DFT results

DFT-r2SCAN predicts that an O atom (bonded to 1 In, 1 Ga and 1 Zn; 3.83 Å from the defect) at an O vacancy (charge +2; the missing O was bonded to 2 Ga and 1 Zn; nearest metals Ga at 2.3 Å, Zn at 2.4 Å, Ga at 2.4 Å, Ga at 3.1 Å and In at 3.5 Å) in am-InGaZnO4 (remark: not checked against measurements; a learned potential made the glass; without the cell's charged background, about 0.2 eV higher per unit of positive charge; with the core hole its sign may differ) has an initial-state O 1s binding-energy shift (relative to its element's mean in the defect-free film) of 0.11 eV and an initial-state O 1s binding-energy shift (relative to the same atom without the defect) of 0.29 eV.